DFT results

When a GaAl4PSb4(100) slab (space group Imm2) (6.4 Å film) is calculated with HSE06 hybrid DFT, the ⟨d_NN⟩ is 2.536 Å, the separation of the film's two opposite outermost atomic planes is 4.919 Å and the shortest interatomic contact is 2.324 Å.
We ran DFT (PBEsol) on a film with its surfaces parallel to the (100) planes of CsCdAs (about 9 Å thick (on the ordered crystal's own axes), with Bi for the outermost As) and found that its ⟨d_NN⟩ is 3.043 Å, its geometric thickness (center to center of the outermost atoms) is 7.679 Å and its shortest interatomic distance between a substituted site and the remainder of the film is 2.804 Å.
We ran DFT (PBEsol) on the (10-11) surface of Sm2O2S (space group P-3m1) (5.9 Å film) and found that its ⟨d_NN⟩ is 2.263 Å, its separation of the film's two opposite outermost atomic planes is 4.683 Å and its shortest interatomic contact is 2.106 Å.
When the (001) surface of NbGaF6 (space group Fm-3m) (13.4 Å film) is calculated with DFT (PBEsol), the ⟨d_NN⟩ is 1.971 Å, the separation of the film's two opposite outermost atomic planes is 12.53 Å and the shortest interatomic contact is 1.865 Å.
We ran r2SCAN meta-GGA on an YNi2CuGa4(10-10) slab (space group R-3m) (5.8 Å film) and found that its ⟨d_NN⟩ is 2.443 Å, its separation of the film's two opposite outermost atomic planes is 5.263 Å and its shortest interatomic contact is 2.234 Å.
When a Cu2HgSiS2Se2(110) slab (space group Fmm2) (11.1 Å film) is calculated with r2SCAN meta-GGA, the ⟨d_NN⟩ is 2.276 Å, the separation of the film's two opposite outermost atomic planes is 10.86 Å and the shortest interatomic contact is 2.049 Å.
When a Fe3Si(0001) slab (space group P63/mmc) (4.1 Å film) is calculated with DFT (PBEsol), the ⟨d_NN⟩ is 2.404 Å, the separation of the film's two opposite outermost atomic planes is 2.310 Å and the shortest interatomic contact is 2.385 Å.
When a (001) film of NiSi (about 8 Å thick, with Pt for the outermost Ni) is calculated with DFT (PBEsol), the ⟨d_NN⟩ is 2.289 Å, the geometric thickness (center to center of the outermost atoms) is 7.571 Å and the shortest interatomic distance between a substituted site and the remainder of the film is 2.386 Å.
We ran r2SCAN meta-GGA on the (10-10) surface of Ca3CuIn3Si2 (space group P-62m) (18.7 Å film) and found that its ⟨d_NN⟩ is 2.844 Å, its separation of the film's two opposite outermost atomic planes is 17.65 Å and its shortest interatomic contact is 2.699 Å.
When an In3Ga2Te5(110) slab (space group I4/mmm) (6.1 Å film) is calculated with r2SCAN meta-GGA, the ⟨d_NN⟩ is 2.931 Å, the separation of the film's two opposite outermost atomic planes is 3.472 Å and the shortest interatomic contact is 2.833 Å.
When an Ir3Al4(0001) slab (space group R-3m) (6.7 Å film) is calculated with r2SCAN meta-GGA, the ⟨d_NN⟩ is 2.519 Å, the separation of the film's two opposite outermost atomic planes is 5.038 Å and the shortest interatomic contact is 2.519 Å.
When an Ag2AlTe3(010) slab (space group Cc) (19.9 Å film) is calculated with r2SCAN meta-GGA, the ⟨d_NN⟩ is 2.645 Å, the separation of the film's two opposite outermost atomic planes is 18.84 Å and the shortest interatomic contact is 2.549 Å.